Simulation summary

C, substitutional P atom (PC) in a sheet, 1.39% P substitution | PW91 (remark: doubtful) | E_vac − E_F 4.34 eV
Pb, (0001)-oriented film, with a thickness of about 12 Å | PW91 | E_vac − E_F 3.87 eV
HfTiSi2 in P21/m, (010) surface, 5.6 Å film | DFT (PBE) | E_vac − E_F 3.96 eV
Ni2SiGe in Pmc21, (010) slab, t_film = 17.0 Å | r2SCAN meta-GGA | E_vac − E_F 4.36 eV